Formula	Symmetry	Case	Theory	Remark	Result
CH on S's site in free-standing monolayer 1T-HfS2	-	-	rev-vdW-DF2	a carrier spreads over the cell; one charge is never the lowest in HSE06 (negative U); such values missed their lab check	transition level above valence band (+1/0) 0.24 eV; transition level below conduction band (+1/0) 0.98 eV; transition level relative to the vacuum level (+1/0) -6.28 eV
monoclinic hafnium oxide	P21/c, monoclinic	point defect Mn_Hf, M_tot = 3 μ_B at q = 0, M_tot = 4 μ_B at q = -1	DFT-r2SCAN	this method missed its lab check	transition level above valence band (0/-1) 1.78 eV; transition level below conduction band (0/-1) 2.81 eV
pair of adjacent S vacancies in the same atomic plane of a freestanding 2H-MoS2 monolayer	-	-	dielectric-dependent range-separated hybrid r2SCAN	such values missed their lab check	transition level above valence band (+1/0) 0.19 eV; transition level below conduction band (+1/0) 2.56 eV; transition level relative to the vacuum level (+1/0) -6.46 eV; transition level above valence band (0/-1) 1.94 eV; transition level below conduction band (0/-1) 0.82 eV; transition level relative to the vacuum level (0/-1) -4.72 eV
diamond cubic Si	Fd-3m	vacancy of Si next to interstitial Li, net spin 2 μB at charge -1 and 1 μB at charge -2	DFT-r2SCAN	the spin is unsure; one charge would lose its carrier to a band; this method missed its lab check	transition level above valence band (-1/-2) 0.79 eV; transition level below conduction band (-1/-2) -0.02 eV
indium interstitial in amorphous SiOCN with 11% hydrogen	-	mean of per-cell minimum-energy sites	DD-PBE0 on r2SCAN geometries	not checked against measurements; the glass is a bond-switching model; charge or spin leaves the guest in some cells	transition level above valence band (+3/+2) 0.78 eV; transition level above valence band (+2/+1) 1.00 eV
rhombohedral BaTiO3	R3m	interstitial F	DD-RSH-CAM	a lower state may be missing; the guest may have taken a host atom's site; this method missed its lab check	transition level above valence band (+2/+1) 1.51 eV; transition level below conduction band (+2/+1) 3.79 eV
N on O's site in amorphous In-Ga oxide (In:Ga = 1:1)	-	at an O site originally bonded to Ga at 1.88 Å, Ga at 1.93 Å, In at 2.17 Å	DFT-r2SCAN	a learned potential made the glass; not checked against measurements, and a related check on crystals missed; one site in one model	transition level above valence band (+1/-1) 1.29 eV
4H-SiC	P63mc	B on Si's site next to F on C's site, in its lowest form at each charge	DD-r2SCAN	its two charges lie on unlike sites or axes; not checked against measurements	transition level above valence band (+2/0) 1.89 eV; pressure coefficient of the transition level's height above the valence band (+2/0) 4 meV/GPa; pressure coefficient of the transition level's depth below the conduction band (+2/0) -1 meV/GPa
cubic yttrium oxide	-	point defect Zn_Y, Wyckoff position 24d, coordinated by 6 O at an average distance of 2.28 Å	DD-RSH-CAM	a charge may not be stable; the carriers may be the host's own; the host's gap may be too wide; this method missed its lab check	transition level above valence band (+2/+1) 2.04 eV; transition level below conduction band (+2/+1) 5.04 eV; transition level above valence band (+1/0) 2.20 eV; transition level below conduction band (+1/0) 4.88 eV
zinc-blende indium arsenide	F-43m, cubic	point defect Ti_i	r2SCAN+rVV10 with HSE06 band edges	a lower state may be missing; spin-orbit coupling matters here, and is left out; less sure for a partly filled d or f shell; this method missed its lab check	transition level above valence band (+3/+2) 0.33 eV; transition level below conduction band (+3/+2) 0.10 eV
α-GeSe	Pnma	Li on Ge's site	r2SCAN+rVV10 with HSE06 band edges + a hydrogenic model with r2SCAN's band mass	this method missed its lab check	transition level above valence band (0/-1) 0.04 eV; transition level below conduction band (0/-1) 1.31 eV
α-quartz silica	P3221, trigonal	point defect Se_O	r2SCAN with HSE06 band edges	the host's gap may be too narrow; the carriers probably lie mostly on the host's atoms	transition level above valence band (+1/0) 2.18 eV; transition level below conduction band (+1/0) 5.61 eV
Cu_i in amorphous ZrSiO4	-	mean of per-cell minimum-energy sites	DFT-r2SCAN	not checked against measurements; a learned potential made the glass	transition level above valence band (+2/+1) 1.50 eV
β-molybdenum disilicide	-	point defect F_i	DFT-HSE06	an unsure finite-size correction; a lower state may be missing; this method missed its lab check	transition level above valence band (+1/-1) 0.17 eV; transition level below conduction band (+1/-1) 0.37 eV
2H-molybdenum ditelluride	P63/mmc, hexagonal	point defect Sn_Te	r2SCAN+rVV10 with HSE06 band edges	a charge may not be stable	transition level above valence band (-1/-2) 0.97 eV; transition level below conduction band (-1/-2) 0.22 eV
ordered GeSe0.75S0.25	P-1, triclinic	point defect F_S, chemically ordered alloy	r2SCAN+rVV10 with HSE06 band edges	this method missed its lab check	transition level above valence band (+1/-1) 0.93 eV; transition level below conduction band (+1/-1) 0.53 eV
B3 aluminum arsenide	-	point defect Mo_i	G₀W₀@r2SCAN + r2SCAN relaxation energies	a lower state may be missing; less sure for a partly filled d or f shell; not converged with the cell's size; not checked against measurements	transition level above valence band (+1/0) 1.17 eV
2H-WS2	P63/mmc	Si on S's site	DFT-HSE06	may be too deep	transition level above valence band (0/-1) 0.30 eV; transition level below conduction band (0/-1) 1.29 eV; transition level above valence band (-1/-2) 1.25 eV; transition level below conduction band (-1/-2) 0.34 eV
zinc-blende gallium phosphide	F-43m, cubic	point defect Cr_i	DD-RSH-CAM	a lower state may be missing; a less sure level; less sure for a partly filled d or f shell; a charge may not be stable; this method missed its lab check	transition level above valence band (+2/+1) 0.13 eV; transition level below conduction band (+2/+1) 2.19 eV
monoclinic zirconia	-	C_O-H_i pair, minimum-energy configuration at every charge state	DFT-HSE06	not checked against measurements	transition level above valence band (+3/+1) 2.74 eV; pressure coefficient of the transition level's height above the valence band (+3/+1) -22 meV/GPa; pressure coefficient of the transition level's depth below the conduction band (+3/+1) 18 meV/GPa
cubic aluminum phosphide	-	point defect Ta_i	r2SCAN with HSE06 band edges	a lower state may be missing; spin-orbit coupling matters here, and is left out; less sure for a partly filled d or f shell	transition level above valence band (+2/+1) 1.32 eV; transition level below conduction band (+2/+1) 0.96 eV; transition level above valence band (+1/0) 1.83 eV; transition level below conduction band (+1/0) 0.45 eV
α-Si3N4	P31c	interstitial C	DD-RSH-CAM	a lower state may be missing; this method missed its lab check	transition level above valence band (-1/-2) 3.99 eV; transition level below conduction band (-1/-2) 3.26 eV
rutile (titanium dioxide)	-	point defect F_i	DD-RSH-CAM	a lower state may be missing; the guest may have taken a host atom's site; this method missed its lab check	transition level above valence band (+1/-1) 2.53 eV; transition level below conduction band (+1/-1) 1.55 eV
InGaZnO4	P2/m	Si on Ga's site next to Zn on Ga's site, with its cations ordered, in its lowest form at each charge	HSEsol	not checked against measurements	transition level above valence band (+1/0) 0.22 eV; pressure coefficient of the transition level's height above the valence band (+1/0) -15 meV/GPa; pressure coefficient of the transition level's depth below the conduction band (+1/0) 37 meV/GPa
substitutional O on the S site in freestanding 1T-ZrS2 monolayer	-	-	rev-vdW-DF2	such values missed their lab check	transition level above valence band (+2/0) -0.64 eV; transition level below conduction band (+2/0) 1.77 eV; transition level relative to the vacuum level (+2/0) -7.23 eV
ordered Hf0.5Zr0.5O2	Cmmm, orthorhombic	point defect W_i	DFT-HSE06	a lower state may be missing; spin-orbit coupling matters here, and is left out; less sure for a partly filled d or f shell; an unsure finite-size correction; a charge may not be stable; the host's gap may be too narrow; this method missed its lab check	transition level above valence band (+6/+5) 2.33 eV; transition level below conduction band (+6/+5) 2.99 eV
A-type lanthanum oxide	-	point defect Ge_La	DFT-HSE06	r2SCAN misplaces the host's 4f levels; the host's gap may be too narrow; this method missed its lab check	transition level above valence band (+1/-1) 3.39 eV; transition level below conduction band (+1/-1) 1.88 eV
c-boron nitride	-	point defect V_B, minimum-energy configuration at every charge state	DFT-HSE06	not checked against measurements	transition level above valence band (0/-1) 2.27 eV; pressure coefficient of the transition level's height above the valence band (0/-1) 2 meV/GPa; pressure coefficient of the transition level's depth below the conduction band (0/-1) 1 meV/GPa
monoclinic gallium oxide	-	F_O-Li_Ga pair, minimum-energy configuration at every charge state	DFT-HSE06	not checked against measurements	transition level above valence band (+1/0) 1.07 eV; pressure coefficient of the transition level's height above the valence band (+1/0) -10 meV/GPa; pressure coefficient of the transition level's depth below the conduction band (+1/0) 56 meV/GPa
substitutional CH at the Te site in a freestanding GaTe monolayer	-	-	DFT-HSE06	the defect holds the carrier little better than the perfect sheet does; such values missed their lab check	transition level above valence band (+1/0) -0.17 eV; transition level below conduction band (+1/0) 2.34 eV; transition level relative to the vacuum level (+1/0) -5.89 eV
wurtzite GaN	P63mc	interstitial W, net spin 2 μB at charge +2 and 1 μB at charge +1, in a metastable form at charge +2	DFT-r2SCAN	this method missed its lab check	transition level above valence band (+2/+1) 1.65 eV; transition level below conduction band (+2/+1) 0.72 eV
zinc-blende BP	F-43m	La on B's site	DD-RSH-CAM	not converged with the cell's size; less sure for a partly filled d or f shell	transition level above valence band (+1/0) 0.54 eV; transition level below conduction band (+1/0) 1.41 eV